ScCu2GeP (I4mm); PET-OMat-S (machine-learned potential); stiffness matrix element C44 15.77 GPa; Poisson's ratio (Hill) 0.385; aggregate compressional wave velocity V_P 4.885 km s⁻¹; polycrystalline shear wave velocity 2.111 km s⁻¹; elastic Debye temperature θ_D 287.3 K